With r2SCAN meta-GGA, we obtain for a tetragonal AuPtSn2Sr(100) slab in P4/nmm (4.7 Å film) a surface energy of 0.71 J/m2. Calculations on an orthorhombic Ga2NP(110) slab in Pmc2_1 (6.1 Å film) with HSE06 hybrid DFT yield a surface energy of 0.69 J/m2. With r2SCAN meta-GGA, we obtain for a rhombohedral O12Sc6Ta(11-20) slab in R-3 (9.2 Å film) (remark: doubtful: the cells may differ in a second way, such as a distortion that only some of them made, so their differences needn't come from the stated change) a surface energy of 1.13 J/m2. Calculations on a monoclinic AlAu8Pd2(100) slab in C2/m (20.7 Å film) with EAM (force field) yield a surface energy of 1.37 J/m2. With r²SCAN+SOC, we obtain for the (001) surface of HfZr4C4 in I4/m (9.3 Å film) (remark: doubtful: it includes the strain energy of another functional's geometry) a surface energy of 1.74 J/m2. Calculations on an orthorhombic AgLaZn2(001) slab in Pnma (15.3 Å film) with BLYP (remark: doubtful: it includes the strain energy of another functional's geometry) yield a surface energy of 0.84 J/m2. With HSE06 hybrid DFT, we obtain for the (11-20) surface of Ru2RhCo3 in P3m1 (7.9 Å film) (remark: doubtful: it includes the strain energy of another functional's geometry) a surface energy of 2.40 J/m2. Calculations on a tetragonal CdFrP(100) slab in P4/nmm (9.0 Å film) with N12-SX (remark: doubtful: it includes the strain energy of another functional's geometry) yield a surface energy of 0.36 J/m2. With MS1, we obtain for a monoclinic AlAsGaSb(010) slab in Cm (10.6 Å film) (remark: doubtful: it includes the strain energy of another functional's geometry) a surface energy of 0.44 J/m2. Calculations on a cubic MoNb2V(110) slab in Fm-3m (11.2 Å film) with GAM (remark: doubtful: it includes the strain energy of another functional's geometry) yield a surface energy of 2.82 J/m2. Calculations on an orthorhombic Al2Sn2Sr3(100) slab in Immm (6.7 Å film) with r2SCAN meta-GGA yield a surface energy of 0.90 J/m2. Calculations on a trigonal CdCl6InTi(11-20) slab in P312 (9.9 Å film) with DFT (PBEsol) yield a surface energy of 0.18 J/m2. Calculations on a tetragonal FeGe3La(100) slab in I4mm (8.6 Å film) with AM05 (remark: doubtful: it includes the strain energy of another functional's geometry) yield a surface energy of 1.25 J/m2. With DFT (PBEsol), we obtain for an orthorhombic Al2As2GaP(001) slab in Immm (5.7 Å film) a surface energy of 0.97 J/m2. Calculations on a rhombohedral Cu2IrSc4Zn(10-10) slab in R-3m (6.6 Å film) with DFT (PBEsol) yield a surface energy of 1.68 J/m2. Calculations on an orthorhombic Fe4Ni5Pd(110) slab in Pmmm (4.1 Å film) with DFT-LDA (remark: doubtful: it includes the strain energy of another functional's geometry) yield a surface energy of 2.80 J/m2. With DFT (PBEsol), we obtain for an orthorhombic P2Pd8Zn3(110) slab in Cmmm (13.0 Å film) a surface energy of 1.11 J/m2. Calculations on a trigonal Al2C2MoNb3(11-20) slab in P3m1 (6.1 Å film) with r2SCAN meta-GGA yield a surface energy of 2.68 J/m2. Calculations on a monoclinic yttrium niobate(010) slab in P2/c (16.2 Å film) with BLYP (remark: doubtful: it includes the strain energy of another functional's geometry) yield a surface energy of 1.06 J/m2. With DFT-LDA, we obtain for an orthorhombic Au3Sn2(010) slab in Fdd2 (10.4 Å film) (remark: doubtful: it includes the strain energy of another functional's geometry) a surface energy of 0.65 J/m2. With HSE06 hybrid DFT, we obtain for a hexagonal AlLuPd(10-10) slab in P-62m (6.2 Å film) (remark: doubtful: it includes the strain energy of another functional's geometry) a surface energy of 1.59 J/m2. With HSE06 hybrid DFT, we obtain for a trigonal Cl6CrNaTl2(11-20) slab in P-3m1 (13.8 Å film) a surface energy of 0.08 J/m2. Calculations on a rhombohedral CoFe2Mn2(11-20) slab in R3m (3.6 Å film) with r2SCAN meta-GGA (remark: doubtful) yield a surface energy of 0.85 J/m2. Calculations on a monoclinic AuCuSr2(010) slab in P2_1/m (8.9 Å film) with r2SCAN meta-GGA yield a surface energy of 0.64 J/m2.